{"compound": "C4H5BrAtN3", "space_group": "P-1, No. 2", "method": "rVV10", "lowest zone-centre optic mode frequency (negative when imaginary) [cm-1]": 32.16}
{"compound": "Pb4CdSSe4", "space_group": "I4/m, No. 87", "method": "PET-MAD-S 1.6 (machine-learned potential)", "lowest zone-centre optic mode frequency (negative when imaginary) [cm-1]": -65.99}
{"compound": "GeC", "space_group": "P63/mmc, No. 194", "system": "-3.6% strain along [0001], no Poisson relaxation", "method": "r²SCAN+rVV10", "lowest zone-centre optic mode frequency (negative when imaginary) [cm-1]": 52.89}
{"compound": "Zn2MgO3", "space_group": "P3m1, No. 156", "system": "-1.2% [11-20] uniaxial strain", "method": "r²SCAN", "lowest zone-centre optic mode frequency (negative when imaginary) [cm-1]": 55.75, "average high-frequency dielectric constant": 3.716, "isotropically averaged refractive index n(λ → ∞)": 1.928}
{"compound": "UBC", "space_group": "Cmcm", "system": "+2.4% biaxial strain in the (001) plane, other dimensions held", "method": "PBEsol", "lowest zone-centre optic mode frequency (negative when imaginary) [cm-1]": 122.3}
{"compound": "Zn4SSe2Te", "space_group": "Pmm2", "method": "PBEsol", "lowest zone-centre optic mode frequency (negative when imaginary) [cm-1]": 58.17}
{"compound": "PtNb7", "space_group": "R-3m, No. 166", "method": "PBEsol", "lowest zone-centre optic mode frequency (negative when imaginary) [cm-1]": 99.80}
{"compound": "ZnCu2SiSSe3", "space_group": "Cm, No. 8", "method": "PET-OMat-S (machine-learned potential)", "lowest zone-centre optic mode frequency (negative when imaginary) [cm-1]": 63.53}